Relaxed structures from a DFT study of these cases:
- an O vacancy with added 2 H near the interface of amorphous Al2O3 on amorphous SiO2
- an O vacancy near the interface of amorphous Al2O3 on amorphous SiO2

They can include metastable forms and reference structures, such as a clean host or a free molecule. Learned potentials proposed many of the starting structures, and made any amorphous part.

A periodic cell (Al52H2O147Si35, charge +4), relaxed in HSE06:
236
Lattice="11 0 0 0 11 0 0 0 24.3453" pbc="T T T"
Al 5.409 1.029 0.114
Al 2.572 2.925 0.113
O 3.071 6.195 0.136
O 4.083 8.819 0.241
Si 7.199 7.517 0.268
O 1.1 2.054 0.439
Si 8.977 5.255 0.381
Al 6.086 4.889 0.451
O 4.094 2.154 0.572
Al 0.55 0.41 0.917
Al 10.643 2.974 0.898
O 7.708 4.399 1.027
O 2.114 10.414 0.979
Al 9.999 7.753 1.078
O 6.139 6.592 1.157
O 9.757 1.532 1.29
O 8.251 8.339 1.272
Al 3.749 10.075 1.526
O 2.026 7.829 1.579
O 5.141 0.121 1.693
O 9.589 6.084 1.708
O 2.7 3.882 1.761
O 5.48 4.098 1.897
Al 2.596 6.183 1.95
Al 4.201 2.996 2.186
O 0.109 3.786 2.422
O 10.835 8.432 2.443
Al 1.449 9.367 2.351
Al 8.522 1.276 2.489
O 0.485 10.898 2.711
O 7.51 10.856 2.732
Al 7.087 4.019 2.793
Al 7.57 9.127 2.812
Al 5.618 6.696 2.94
O 7.044 2.217 3.051
Al 10.18 5.117 3.105
Al 5.875 0.764 3.227
O 3.892 6.433 3.156
O 6.141 8.295 3.191
O 3.108 9.669 3.182
Al 1.667 3.841 3.285
O 8.751 4.11 3.432
O 1.51 5.695 3.362
O 4.383 1.919 3.581
O 9.57 1.559 3.935
O 6.388 5.366 3.867
Al 0.244 1.032 3.982
Al 10.273 8.005 4.023
O 1.536 2.199 4.094
O 8.79 8.881 4.082
O 3.088 4.055 4.417
O 9.971 6.352 4.375
O 5.473 10.673 4.637
Al 3.034 5.813 4.675
Al 3.832 9.989 4.763
Al 9.034 3.015 4.854
H 8.503 9.49 4.91
Al 3.173 2.242 4.963
O 0.537 8.735 5.067
H 0.258 9.689 5.227
O 10.398 3.986 5.436
O 2.878 0.338 5.545
O 0.052 0.17 5.602
Al 6.36 5.349 5.693
Al 9.064 5.576 5.704
O 7.848 4.173 5.778
O 3.528 8.532 5.773
O 4.49 5.922 5.878
O 7.647 6.702 5.866
O 8.157 10.264 5.922
Al 6.457 10.77 6.141
Al 1.84 8.262 6.216
O 8.743 2.004 6.319
O 1.891 6.528 6.26
Al 9.38 0.401 6.363
O 3.292 2.871 6.644
Al 1.535 0.137 6.662
O 6.217 1.351 6.706
Al 7.164 2.78 6.945
O 5.817 4.094 6.954
O 6.046 9.247 7.034
Al 4.13 4.418 7.146
Al 7.275 7.922 7.064
Al 10.67 4.06 7.161
O 9.877 5.652 7.262
Al 4.386 7.346 7.273
O 1.551 9.527 7.491
O 1.331 4.205 7.638
O 1.215 1.436 7.754
O 6.069 6.847 7.823
O 9.806 0.081 8.061
Al 1.688 5.874 8.058
Al 2.349 2.804 8.235
O 3.516 5.955 8.188
O 8.685 8.198 8.181
O 9.987 3.057 8.479
O 3.889 8.682 8.464
O 7.322 3.057 8.744
Al 9.598 6.71 8.74
Al 10.736 1.468 8.768
O 0.396 6.935 8.752
Al 5.578 9.54 8.822
O 3.931 3.589 8.876
Al 8.829 9.838 8.988
O 7.214 10.448 9.031
Al 2.376 9.312 9.132
O 8.268 5.572 9.223
Al 5.684 3.475 9.322
O 4.981 0.071 9.546
Al 8.726 3.838 9.599
Al 6.678 6.45 9.562
O 1.694 2.63 9.915
O 5.547 5.117 9.923
O 1.841 5.36 9.919
O 6.039 8.2 9.909
Al 3.721 5.23 10.14
O 2.428 10.771 10.094
Al 6.652 0.653 10.265
O 10.951 0.862 10.392
O 1.872 8.106 10.504
Al 0.671 6.686 10.57
O 9.449 9.814 10.612
O 8.333 1.172 10.721
O 9.885 7.08 10.733
O 5.85 2.391 10.756
O 10.145 4.099 10.851
Al 1.666 1.2 11
Al 4.113 10.806 11.057
Si 9.602 0.296 11.207
Al 1.324 3.96 11.151
O 4.064 6.724 11.273
O 7.237 6.771 11.321
O 7.806 3.822 11.554
O 3.177 4.075 11.562
Al 5.662 7.833 11.595
O 4.054 9.128 11.617
Si 3.015 7.919 11.689
O 5.901 10.967 11.791
Si 8.722 7.033 11.96
O 3.155 0.892 12.109
O 0.962 5.61 12.134
Si 6.451 3.07 12.152
Si 9.27 4.244 12.244
O 0.946 2.421 12.296
O 10.062 0.6 12.726
O 5.404 4.108 12.826
O 9.134 5.717 12.819
O 8.614 8.264 12.988
Si 3.784 4.053 13.09
O 2.24 7.645 13.056
O 6.849 1.912 13.191
O 5.989 8.252 13.204
Si 6.276 0.386 13.341
Si 10.729 1.96 13.347
O 9.699 3.204 13.359
Si 1.694 6.17 13.526
Si 3.43 1.109 13.747
O 3.459 2.711 13.921
O 3 5.251 13.851
Si 7.333 8.714 13.938
O 7.322 10.365 13.985
O 4.854 0.45 14.101
O 2.285 0.325 14.522
O 0.606 6.306 14.657
O 0.157 1.687 14.848
O 7.434 8.062 15.385
Si 1.134 0.652 15.635
O 0.365 10.338 16.092
Si 0.004 6.502 16.163
O 9.794 5.46 16.401
O 10.446 7.998 16.394
O 1.827 1.348 16.87
Si 7.007 7.953 16.948
O 5.512 7.354 17.12
O 1.228 6.226 17.15
Si 10.789 9.339 17.233
O 7.131 9.489 17.507
O 7.88 6.781 17.634
O 8.249 1.228 17.669
O 1.753 3.732 17.721
Si 8.878 5.522 17.753
O 8.213 4.037 17.939
O 3.303 8.33 17.862
O 9.553 10.005 18.007
O 3.531 5.699 18.119
Si 1.913 2.219 18.209
Si 1.973 5.253 18.186
Si 4.33 7.117 18.176
Si 8.088 10.647 18.178
O 0.824 8.983 18.403
Si 8.077 2.568 18.63
O 3.361 2.019 18.901
Si 2.323 9.008 18.942
O 9.847 5.966 18.969
O 2.743 10.52 19.208
O 0.816 1.674 19.297
O 6.606 2.328 19.293
O 1.284 5.344 19.657
O 4.837 7.219 19.739
O 7.479 10.857 19.682
Si 3.434 0.772 19.93
O 9.14 2.524 19.88
O 4.945 0.399 20.226
Si 6.431 0.993 20.206
Si 10.815 5.737 20.231
O 2.485 8.151 20.313
Si 0.897 1.31 20.892
Si 3.814 7.509 20.953
O 2.492 1.15 21.226
O 10.004 4.697 21.156
O 0.058 6.944 21.241
Si 9.704 3.142 21.27
O 0.125 -0.001 21.445
O 6.656 1.397 21.74
O 0.135 2.492 21.685
O 3.45 6.212 21.858
O 4.491 8.559 21.992
O 9.902 8.928 22.274
O 8.644 2.886 22.482
Si 0.059 7.827 22.555
Si 10.148 10.472 22.632
O 8.763 0.279 22.747
Si 7.796 1.556 22.842
O 1.552 8.332 22.933
Si 3.596 5.272 23.142
O 2.651 3.991 23.153
Si 5.065 9.242 23.29
O 5.033 10.813 23.326
O 5.137 4.893 23.417
O 6.503 8.566 23.666
O 8.07 6.349 23.88
O 10.599 7.13 23.971
O 10.748 10.416 24.137
O 10.091 4.259 24.249
Al 2.542 7.933 24.237
O 7.002 1.675 24.269

A periodic cell (Al52H2O147Si35, charge +4), relaxed in HSE06:
236
Lattice="11 0 0 0 11 0 0 0 24.3453" pbc="T T T"
Al 2.467 7.999 0.04
Al 5.429 1.054 0.128
Al 2.56 2.885 0.13
O 3.014 6.242 0.226
O 4.022 8.884 0.246
Si 7.1 7.586 0.324
O 1.057 1.996 0.357
Al 6.284 5.001 0.479
Si 9.147 5.548 0.467
O 4.118 2.166 0.565
Al 9.967 8.502 0.748
Al 10.595 2.979 0.801
Al 0.491 0.368 0.981
O 2.043 10.38 0.991
O 9.741 1.477 1.168
O 7.882 4.535 1.19
O 8.159 8.509 1.222
O 6.082 6.691 1.273
Al 3.716 10.175 1.521
O 5.17 0.17 1.708
O 2.03 7.878 1.741
O 2.699 3.807 1.766
O 5.588 4.136 1.881
O 9.652 6.254 1.857
Al 2.524 6.213 2.002
Al 4.278 3.062 2.152
O 10.764 8.668 2.254
Al 8.55 1.316 2.445
O 0.019 3.634 2.407
Al 1.472 9.396 2.627
O 0.51 10.992 2.746
O 7.529 10.913 2.766
Al 7.177 4.172 2.863
Al 7.542 9.165 2.86
Al 10.39 5.19 3.014
Al 5.564 6.729 3.039
O 7.179 2.34 3.119
Al 1.631 3.752 3.228
O 1.28 5.587 3.174
O 3.807 6.428 3.236
O 3.214 9.791 3.184
Al 5.917 0.847 3.251
O 6.142 8.316 3.323
O 4.455 2.01 3.587
O 8.82 4.5 3.726
O 9.601 1.667 3.84
Al 10.412 8.184 3.857
Al 0.233 1.068 4.037
O 6.32 5.385 3.961
O 1.569 2.176 4.111
O 8.826 8.841 4.068
O 2.994 4.084 4.401
O 0.964 8.736 4.499
O 10.334 6.488 4.563
O 5.542 10.737 4.649
Al 3.09 5.785 4.769
Al 3.919 10.021 4.774
Al 9.005 2.994 4.855
H 8.56 9.407 4.917
Al 3.188 2.258 4.958
H 0.193 6.354 5.035
O 2.924 0.338 5.547
O 10.396 3.921 5.47
O 0.018 0.251 5.614
Al 9.047 5.451 5.56
O 3.642 8.496 5.743
Al 6.37 5.356 5.824
O 7.724 6.669 5.801
O 7.76 4.085 5.855
O 4.513 5.83 5.909
Al 1.885 8.294 5.935
O 1.832 6.52 6.047
O 8.183 10.173 5.97
Al 6.497 10.755 6.167
O 8.717 1.917 6.273
Al 9.409 0.336 6.393
Al 1.509 0.093 6.58
O 3.318 2.894 6.634
O 6.204 1.31 6.781
Al 7.196 2.704 6.984
Al 7.332 7.926 6.979
O 6.049 9.211 7.01
Al 10.658 4.043 7.177
O 5.803 4.064 7.203
Al 4.101 4.441 7.189
O 9.845 5.623 7.176
Al 4.417 7.421 7.247
O 1.557 9.445 7.344
O 1.333 4.21 7.605
O 1.261 1.378 7.74
O 6.113 6.8 7.705
O 9.828 0.046 8.091
Al 1.673 5.873 8.055
O 3.466 6.037 8.111
Al 2.339 2.786 8.213
O 8.682 8.174 8.167
O 3.91 8.723 8.436
O 10.012 3.018 8.479
Al 9.579 6.664 8.659
O 0.361 6.895 8.712
Al 10.789 1.434 8.771
O 7.385 2.975 8.762
Al 5.588 9.547 8.797
O 3.859 3.641 8.896
Al 2.359 9.306 9.035
Al 8.826 9.808 8.996
O 7.216 10.44 9.009
Al 5.706 3.519 9.159
O 8.279 5.524 9.192
O 4.976 0.079 9.496
Al 6.696 6.43 9.506
Al 8.743 3.789 9.611
O 6.032 8.156 9.834
O 1.636 2.602 9.886
O 5.539 5.126 9.871
O 1.83 5.35 9.896
O 2.41 10.751 10.035
Al 3.711 5.182 10.149
Al 6.637 0.687 10.21
O 10.939 0.817 10.402
O 1.863 8.089 10.429
Al 0.651 6.675 10.54
O 9.414 9.786 10.63
O 8.32 1.158 10.722
O 5.83 2.422 10.663
O 9.879 7.062 10.722
O 10.162 4.069 10.858
Al 1.647 1.17 10.983
Al 4.098 10.793 10.998
Al 1.279 3.938 11.13
Si 9.577 0.273 11.21
O 4.051 6.701 11.235
O 7.239 6.761 11.276
O 7.812 3.808 11.518
O 3.136 4.043 11.545
Al 5.653 7.803 11.534
O 4.054 9.108 11.544
Si 3.004 7.908 11.619
O 5.876 10.977 11.733
Si 8.716 7.016 11.938
O 3.127 0.851 12.083
Si 6.424 3.071 12.069
O 0.947 5.596 12.111
Si 9.263 4.224 12.241
O 0.931 2.392 12.29
O 10.037 0.58 12.731
O 5.384 4.109 12.763
O 9.116 5.698 12.806
O 2.227 7.639 12.99
O 8.594 8.233 12.985
O 6.81 1.917 13.125
Si 3.771 4.036 13.059
O 5.968 8.237 13.145
Si 6.257 0.384 13.281
Si 10.716 1.937 13.342
O 9.689 3.186 13.361
Si 1.697 6.165 13.485
Si 3.421 1.089 13.717
O 3.001 5.245 13.819
O 3.458 2.692 13.891
Si 7.297 8.703 13.899
O 7.3 10.355 13.927
O 4.845 0.43 14.061
O 2.292 0.321 14.533
O 0.627 6.303 14.637
O 0.15 1.659 14.846
O 7.356 8.068 15.362
Si 1.12 0.617 15.629
Si 0.029 6.449 16.145
O 0.362 10.284 16.058
O 9.81 5.409 16.369
O 10.474 7.938 16.417
O 1.769 1.277 16.913
Si 6.981 7.922 16.933
O 1.248 6.125 17.127
O 5.494 7.322 17.173
Si 10.798 9.303 17.22
O 7.125 9.448 17.521
O 7.873 6.73 17.565
O 8.25 1.188 17.662
Si 8.882 5.486 17.71
O 1.74 3.646 17.813
O 8.244 3.993 17.942
O 3.27 8.266 17.909
O 9.552 9.967 17.982
Si 1.978 5.186 18.203
O 3.535 5.637 18.157
Si 4.315 7.069 18.225
Si 8.091 10.606 18.169
Si 1.905 2.121 18.26
O 0.818 8.993 18.419
Si 8.095 2.525 18.628
O 3.371 1.921 18.912
O 9.841 5.962 18.927
Si 2.301 8.951 18.993
O 6.629 2.294 19.305
O 2.776 10.432 19.33
O 0.846 1.538 19.381
O 1.27 5.333 19.663
O 7.515 10.822 19.689
O 4.796 7.19 19.795
O 9.156 2.447 19.888
Si 3.474 0.713 19.982
Si 6.475 0.961 20.222
Si 10.785 5.694 20.193
O 4.992 0.366 20.266
O 2.408 8.065 20.354
Si 0.966 1.279 20.994
Si 3.771 7.496 21.006
O 9.963 4.652 21.097
O 2.563 1.137 21.292
Si 9.724 3.098 21.259
O 10.984 6.878 21.25
O 0.174 2.497 21.684
O 0.26 10.998 21.738
O 6.727 1.369 21.752
O 3.459 6.24 21.97
O 4.382 8.65 21.974
O 9.853 8.9 22.241
O 8.722 2.846 22.52
Si 10.917 7.705 22.577
Si 10.121 10.403 22.699
O 8.792 0.259 22.83
Si 7.829 1.554 22.882
O 1.348 8.199 23.125
O 2.685 4.019 23.227
Si 3.619 5.311 23.267
Si 4.992 9.282 23.284
O 5.019 10.855 23.334
O 5.163 4.981 23.552
O 6.408 8.56 23.636
O 7.872 6.323 23.98
O 10.213 7.126 23.987
O 7.032 1.687 24.296
O 10.14 4.41 24.289
O 10.537 10.128 24.335

A periodic cell (Al52H2O147Si35, charge +3, net moment 1 μB), relaxed in HSE06:
236
Lattice="11 0 0 0 11 0 0 0 24.3453" pbc="T T T"
O 3.005 6.152 0.009
Al 2.59 2.848 0.053
Al 5.371 0.962 0.166
Si 7.269 7.451 0.178
Si 9.007 5.168 0.33
O 4.157 8.716 0.273
O 1.115 1.954 0.388
Al 6.064 4.777 0.379
O 4.082 2.097 0.624
Al 10.599 2.817 0.829
Al 0.693 0.296 0.884
O 7.712 4.326 0.932
O 6.164 6.514 0.988
O 2.2 10.277 1.011
Al 10.033 7.66 1.121
O 9.656 1.427 1.212
O 8.277 8.262 1.243
O 2.652 3.862 1.597
O 2.037 7.765 1.554
Al 3.823 9.907 1.627
O 5.15 0.028 1.722
O 9.604 5.989 1.652
Al 2.471 6.04 1.8
O 5.489 4.038 1.86
Al 4.138 3.043 2.277
O 10.994 3.486 2.41
Al 1.476 9.272 2.403
Al 8.518 1.22 2.489
O 10.848 8.381 2.485
Al 7.148 3.985 2.707
Al 5.58 6.668 2.71
O 7.505 10.805 2.746
O 0.535 10.862 2.683
Al 7.546 9.073 2.761
O 3.864 6.288 2.944
O 7.06 2.187 3.042
Al 10.321 5.062 3.035
O 1.194 5.498 2.952
O 6.047 8.288 2.98
Al 1.6 3.715 3.105
Al 5.874 0.721 3.241
O 3.114 9.557 3.278
O 8.781 4.1 3.423
O 4.409 1.837 3.58
O 6.506 5.46 3.645
O 9.557 1.5 3.945
Al 0.242 0.991 3.967
O 3.172 3.938 4.036
O 1.535 2.165 4.097
Al 10.276 7.963 4.075
O 8.748 8.815 4.063
O 9.947 6.304 4.318
Al 3.284 5.654 4.537
O 5.49 10.601 4.659
Al 9.003 2.989 4.833
Al 3.184 2.216 4.938
H 8.495 9.441 4.864
Al 3.836 9.952 4.864
O 0.507 8.656 5.174
Al 6.444 5.42 5.429
H 0.261 9.593 5.383
O 10.308 4.002 5.498
O 2.052 6.423 5.452
O 0.068 0.177 5.608
O 2.915 0.363 5.569
Al 9.065 5.543 5.649
O 7.705 4.16 5.733
O 4.698 5.529 5.661
O 7.636 6.728 5.835
O 8.177 10.246 5.937
O 3.622 8.529 5.968
Al 1.882 7.968 6.232
Al 6.479 10.758 6.152
Al 9.395 0.415 6.349
O 8.723 2.014 6.32
O 3.272 3.034 6.564
Al 1.55 0.159 6.679
O 6.216 1.34 6.691
Al 7.169 2.751 7.024
Al 4.2 4.512 7.141
Al 7.278 7.924 7.087
O 6.055 9.27 7.11
Al 10.687 4.186 7.196
O 9.794 5.726 7.237
O 5.833 3.968 7.396
Al 4.421 7.64 7.45
O 1.579 9.603 7.515
O 1.242 1.538 7.719
O 1.335 4.393 7.675
O 3.542 6.104 7.932
O 6.056 6.909 7.879
O 9.823 0.142 8.063
Al 2.333 2.953 8.211
Al 1.748 6.024 8.248
O 8.669 8.232 8.213
O 10.034 3.144 8.498
Al 10.769 1.539 8.748
Al 9.529 6.712 8.749
O 3.955 8.861 8.661
O 7.431 2.944 8.85
O 3.843 3.741 8.928
O 0.263 6.809 8.93
Al 5.647 9.66 8.918
Al 8.853 9.893 8.994
Al 2.344 9.402 9.128
O 7.255 10.551 9.072
Al 5.719 3.565 9.189
O 8.242 5.588 9.287
O 5.017 0.199 9.578
Al 8.753 3.848 9.649
Al 6.664 6.5 9.631
O 1.657 2.722 9.915
O 5.55 5.155 9.986
O 1.967 5.486 10.009
O 6.103 8.281 9.98
O 2.43 10.851 10.124
Al 6.674 0.798 10.285
Al 3.767 5.177 10.306
O 10.952 0.942 10.388
O 1.841 8.168 10.519
O 9.49 9.869 10.609
O 5.828 2.502 10.746
Al 0.603 6.756 10.686
O 8.345 1.227 10.831
O 10.143 4.149 10.915
O 9.838 7.152 10.89
Al 1.67 1.277 10.994
Al 4.116 10.879 11.062
Si 9.629 0.343 11.221
Al 1.301 4.008 11.185
O 4.082 6.781 11.323
O 7.196 6.793 11.421
O 7.796 3.883 11.604
O 4.04 9.196 11.646
O 3.144 4.073 11.661
Al 5.655 7.902 11.651
Si 3.007 7.976 11.683
O 5.907 0.042 11.806
O 3.169 0.977 12.125
Si 6.415 3.149 12.15
Si 8.68 7.064 12.066
O 0.932 5.625 12.187
O 0.95 2.47 12.321
Si 9.25 4.284 12.305
O 10.124 0.609 12.742
O 5.371 4.168 12.876
O 9.093 5.739 12.925
O 2.218 7.672 13.048
O 8.58 8.317 13.069
O 6.802 1.995 13.208
Si 3.764 4.076 13.18
O 5.954 8.347 13.262
Si 6.266 0.457 13.353
Si 10.74 1.989 13.364
O 9.692 3.215 13.394
Si 1.685 6.21 13.557
Si 3.425 1.141 13.764
O 2.98 5.29 13.918
O 3.445 2.738 14.016
Si 7.302 8.797 13.989
O 7.312 10.447 14.029
O 4.846 0.486 14.125
O 2.275 0.33 14.514
O 0.597 6.357 14.691
O 0.168 1.722 14.871
O 7.414 8.124 15.429
Si 1.137 0.666 15.633
O 0.355 10.363 16.103
Si 10.982 6.532 16.19
O 9.773 5.487 16.435
O 10.419 8.025 16.42
O 1.854 1.345 16.868
Si 6.98 7.976 16.978
O 5.487 7.361 17.115
O 1.197 6.25 17.188
Si 10.77 9.371 17.245
O 7.093 9.505 17.56
O 8.21 1.249 17.681
O 1.767 3.743 17.687
O 7.852 6.802 17.663
Si 8.856 5.547 17.786
O 3.273 8.341 17.842
O 8.19 4.059 17.97
O 9.528 10.038 18.009
O 3.502 5.717 18.144
Si 1.919 2.235 18.194
Si 1.948 5.256 18.198
Si 4.306 7.136 18.172
Si 8.062 10.669 18.197
O 0.802 9.012 18.418
Si 8.046 2.585 18.651
O 3.354 2.034 18.911
Si 2.308 9.018 18.938
O 9.816 5.991 19.009
O 2.739 10.528 19.197
O 0.804 1.708 19.272
O 6.577 2.344 19.318
O 1.239 5.289 19.661
O 4.837 7.257 19.721
O 7.468 10.879 19.705
Si 3.416 0.778 19.933
O 9.113 2.523 19.895
O 4.925 0.406 20.237
Si 6.411 1.003 20.228
Si 10.79 5.72 20.263
O 2.482 8.147 20.297
Si 0.865 1.32 20.861
Si 3.802 7.485 20.944
O 2.454 1.142 21.215
O 9.949 4.69 21.176
Si 9.671 3.13 21.293
O 0.094 6.902 21.283
O 0.06 0.009 21.351
O 0.116 2.494 21.677
O 6.639 1.385 21.759
O 3.444 6.128 21.752
O 4.472 8.486 22.03
O 9.937 8.912 22.247
O 8.624 2.841 22.506
Si 0.114 7.84 22.565
Si 10.154 10.465 22.591
O 8.748 0.233 22.754
Si 7.774 1.506 22.875
O 1.615 8.358 22.887
O 2.663 3.892 23.062
Si 3.564 5.205 23.057
Si 5.1 9.178 23.307
O 5.047 10.748 23.343
O 5.106 4.827 23.351
O 6.569 8.523 23.595
O 8.18 6.306 23.806
O 10.7 7.17 23.997
O 10.851 10.432 24.043
O 10.135 4.177 24.213
Al 2.559 7.93 24.224
O 6.959 1.626 24.281

A periodic cell (Al52H2O147Si35, charge +3, net moment 1 μB), relaxed in HSE06:
236
Lattice="11 0 0 0 11 0 0 0 24.3453" pbc="T T T"
Al 5.365 1.041 0.133
Al 2.534 2.966 0.145
Al 2.432 8.139 0.089
O 2.952 6.291 0.178
Si 7.164 7.486 0.322
O 4.139 8.767 0.337
Si 8.965 5.21 0.438
O 1.115 2.018 0.51
Al 6.054 4.885 0.502
O 4.051 2.171 0.589
Al 0.761 0.292 0.881
Al 10.59 2.896 0.917
O 2.165 10.176 0.963
O 7.682 4.387 1.087
Al 9.938 7.732 1.106
O 9.566 1.569 1.234
O 6.104 6.581 1.224
O 8.193 8.315 1.327
Al 3.802 10.027 1.611
O 5.133 0.161 1.724
O 9.624 6.058 1.719
O 2.68 3.91 1.782
O 1.988 7.812 1.775
O 5.467 4.092 1.95
Al 2.523 6.145 1.976
Al 4.175 3.007 2.211
O 0.049 3.697 2.448
O 10.719 8.542 2.382
Al 8.481 1.279 2.508
Al 1.443 9.286 2.698
O 0.588 10.95 2.667
O 7.476 10.858 2.773
Al 7.085 4.057 2.858
Al 7.557 9.121 2.876
Al 5.555 6.697 3.002
O 7.049 2.25 3.135
Al 10.304 5.167 3.149
O 3.816 6.399 3.208
O 3.205 9.72 3.248
Al 5.869 0.797 3.266
Al 1.615 3.78 3.286
O 1.355 5.616 3.326
O 6.117 8.29 3.262
O 8.749 4.246 3.514
O 4.37 1.937 3.607
O 9.563 1.582 3.909
O 6.333 5.373 3.932
Al 0.225 1.011 3.976
Al 10.37 8.116 4.037
O 1.53 2.167 4.116
O 8.815 8.919 4.129
O 3.018 4.048 4.424
O 9.998 6.452 4.384
O 0.964 8.728 4.551
Al 2.982 5.785 4.722
O 5.508 10.726 4.689
Al 9.027 3.033 4.832
Al 3.892 10.013 4.833
H 8.529 9.504 4.937
Al 3.152 2.231 4.981
O 10.384 4.023 5.412
O 0.019 0.242 5.594
O 2.901 0.344 5.581
Al 9.046 5.607 5.629
O 7.793 4.185 5.824
Al 6.341 5.377 5.772
O 3.613 8.514 5.808
O 4.467 5.85 5.899
O 7.63 6.729 5.858
Al 1.851 8.294 6.001
O 8.152 10.284 5.995
O 1.884 6.548 6.193
Al 6.475 10.831 6.192
O 8.753 2.025 6.304
Al 9.406 0.419 6.355
H 10.291 8.332 6.442
Al 1.476 0.112 6.596
O 3.309 2.889 6.648
O 6.211 1.411 6.751
Al 7.213 2.798 6.967
Al 7.255 7.98 7.026
O 6.024 9.298 7.039
Al 10.654 4.098 7.132
O 5.807 4.124 7.169
Al 4.09 4.456 7.16
O 9.839 5.676 7.222
Al 4.348 7.416 7.266
O 1.528 9.48 7.387
O 1.326 4.239 7.592
O 1.233 1.418 7.737
O 6.042 6.89 7.778
Al 1.656 5.92 8.019
O 9.805 0.116 8.07
Al 2.328 2.818 8.209
O 3.47 6.03 8.181
O 8.645 8.233 8.179
O 10.01 3.095 8.467
O 3.876 8.739 8.474
Al 9.563 6.734 8.694
O 0.351 6.955 8.724
Al 10.758 1.498 8.752
O 7.379 3.053 8.755
Al 5.551 9.586 8.811
O 3.864 3.659 8.886
Al 8.798 9.887 8.972
O 7.185 10.505 9.015
Al 2.327 9.336 9.059
Al 5.695 3.567 9.16
O 8.248 5.602 9.203
O 4.94 0.123 9.502
Al 6.657 6.492 9.53
Al 8.739 3.873 9.583
O 1.632 2.649 9.883
O 5.526 5.165 9.886
O 1.791 5.385 9.893
O 6.025 8.236 9.884
Al 3.689 5.243 10.101
O 2.377 10.787 10.053
Al 6.608 0.733 10.219
O 10.909 0.89 10.388
Al 0.634 6.714 10.539
O 1.835 8.132 10.458
O 9.405 9.844 10.602
O 8.288 1.204 10.736
O 5.819 2.467 10.661
O 9.855 7.113 10.722
O 10.133 4.133 10.849
Al 1.623 1.221 10.973
Al 4.067 10.836 11.003
Al 1.274 3.992 11.117
Si 9.557 0.326 11.197
O 4.032 6.752 11.24
O 7.208 6.802 11.303
O 7.784 3.87 11.523
O 3.12 4.105 11.533
Al 5.627 7.859 11.563
Si 2.982 7.952 11.638
O 4.023 9.16 11.577
O 5.847 0.025 11.74
Si 8.692 7.068 11.941
O 3.113 0.918 12.07
Si 6.402 3.127 12.067
O 0.924 5.649 12.117
Si 9.236 4.28 12.232
O 0.91 2.448 12.278
O 10.027 0.626 12.718
O 5.361 4.16 12.764
O 9.102 5.753 12.808
Si 3.746 4.093 13.048
O 2.212 7.686 13.013
O 8.578 8.296 12.976
O 6.783 1.972 13.126
O 5.951 8.293 13.171
Si 6.232 0.441 13.283
Si 10.694 1.99 13.325
O 9.662 3.234 13.344
Si 1.667 6.215 13.496
Si 3.398 1.147 13.704
O 2.97 5.29 13.822
O 3.434 2.748 13.882
Si 7.289 8.765 13.904
O 7.282 10.418 13.927
O 4.818 0.486 14.063
O 2.254 0.37 14.492
O 0.595 6.368 14.646
O 0.12 1.723 14.831
O 7.374 8.132 15.363
Si 1.121 0.713 15.616
O 0.379 10.402 16.118
Si 10.998 6.577 16.152
O 9.798 5.527 16.415
O 10.43 8.071 16.379
O 1.83 1.447 16.82
Si 6.985 8.029 16.936
O 1.224 6.323 17.143
O 5.496 7.432 17.16
Si 10.777 9.399 17.241
O 7.122 9.57 17.479
O 7.876 6.863 17.608
O 8.237 1.307 17.658
O 1.753 3.828 17.675
Si 8.87 5.603 17.759
O 8.194 4.12 17.94
O 3.283 8.398 17.895
O 9.537 10.079 17.998
O 3.515 5.772 18.129
Si 1.903 2.315 18.162
Si 1.955 5.338 18.179
Si 4.313 7.19 18.214
Si 8.072 10.724 18.162
O 0.793 9.016 18.419
Si 8.053 2.645 18.625
O 3.339 2.093 18.868
O 9.818 6.059 18.988
Si 2.291 9.071 18.968
O 0.785 1.8 19.238
O 2.686 10.599 19.182
O 6.578 2.394 19.274
O 1.249 5.408 19.642
O 7.444 10.925 19.657
O 4.796 7.273 19.78
Si 3.392 0.846 19.901
O 9.111 2.601 19.873
O 4.903 0.466 20.19
Si 6.394 1.056 20.186
Si 10.793 5.815 20.249
O 2.462 8.238 20.349
Si 0.845 1.399 20.824
Si 3.77 7.553 21.004
O 2.436 1.229 21.182
O 9.97 4.768 21.157
O 0.03 0.08 21.27
Si 9.663 3.214 21.273
O 0.071 7.003 21.271
O 6.611 1.444 21.719
O 0.097 2.557 21.666
O 3.398 6.239 21.874
O 4.471 8.582 22.036
O 9.924 9.013 22.257
O 8.587 2.945 22.462
Si 10.143 10.577 22.543
Si 0.06 7.902 22.586
O 8.727 0.333 22.702
Si 7.751 1.603 22.83
O 1.549 8.385 23.003
O 2.581 4.063 23.21
Si 3.504 5.368 23.215
Si 5.059 9.211 23.355
O 5.021 10.785 23.378
O 5.045 4.97 23.51
O 6.502 8.522 23.678
O 8.046 6.314 23.947
O 10.549 7.206 23.972
O 10.859 10.633 23.973
O 6.928 1.73 24.234
O 10.072 4.221 24.274
